Calculated properties

Within r2SCAN+D4, PH3S (P-1) is found to have a formation energy per atom of -0.08 eV per atom.
Within r2SCAN+rVV10, LaAlN2 (I-42d) is found to have a formation energy per atom of -1.49 eV per atom.
Within r2SCAN meta-GGA, orthorhombic LiNaO4Y2 (#51) is found to have a formation energy per atom of -3.09 eV per atom.
trigonal Br6MnRb2 (#164) was studied in r2SCAN+U, where its formation energy per atom equals -1.28 eV per atom.